Computed values

[r2SCAN+rVV10] Ru(0001) with a quarter monolayer of atomic oxygen adsorbed at hcp hollows in a (2×2) arrangement, W atom (in F5W; bonded to 5 F, and to O of the surface) of the adsorbed product of the step WF6 → WF5* + F*, coverage 0.99 per nm² (remark: the product may have lower forms): shortest bond length W-F = 1.83 Å, longest bond length W-F = 1.98 Å, bond length W-O (to the surface) = 1.77 Å, height above the adsorbate-free surface's top heavy atom = 2.1 Å